Computed values

Formula	Space group	Case	Method	Remark	Result
ordered Li$_2$CdSi$_{0.5}$Ge$_{0.5}$O$_4$	Pm	-	PBEsol	-	lattice parameter a 5.102 Å; unit-cell edge length b 6.534 Å; cell parameter along the c axis 5.420 Å
VW$_2$NbS$_8$	Pmm2	As dopant on a S site (next to 2 Nb and 1 W), As doping level: 12.5%	PBE+D3(BJ)	doubtful: the average over energy may be far from the value at the Fermi level itself, and can even change the other way	electronic DOS in a window of about ±0.4 eV centered on the Fermi energy 0.491 states/eV per atom